[DFT-PBEsol] Hg3MgS2Se2 (Fmm2, #42): volume per atom = 26.4 Å^3/atom
[PET-MAD-S 1.6 (machine-learned potential)] AlNi12P3 (P4/mmm, #123), (100) biaxial strain, ε = +0.8%: volume per atom = 10.5 Å^3/atom
[DFT-r2SCAN] Ru8Mn4SbAs3 (Pm-3m, #221), ε_[001] = -1.5%, uniaxial: total magnetic moment per atom = 1.00 μ_B/atom
[DFT-HSE06] In2La (Cmmm, #65), in the CeIn2 lattice: mean density of states in a window of roughly ±0.4 eV centred on EF = 0.436 states/eV per atom
[HSE06+BSE] Mg6GeO8 (Fm-3m), -1.6% biaxial strain in the (001) plane: real part of the complex refractive index at 589 nm with excitonic effects = 1.812
[DFT-PBEsol] Pb3ZnIr4Ca2 (P-4m2, #115): mean density of states in a window of roughly ±0.2 eV centred on EF = 0.534 states/eV per atom
[DFT-HSE06] ordered RuSi0.75Ge0.25 (R3, #146), ε_[1-100] = -2.4%, uniaxial: calculated band gap Eg = 0.61 eV
[r²SCAN+D3(BJ)] C2H4O2SSe (Pc, #7): electron effective mass m* = 1.01 m_e